amorphous InGaZnO4 of low density (4.75 g/cm³), O atom (bonded to 2 In and 1 Zn at 2.00 to 2.09 Å), defect-free, quenched sample 6; r²SCAN with semicore states (remark: such values missed their lab check; a learned potential made the glass); quadrupole coupling C_Q of ¹⁷O 4.75 MHz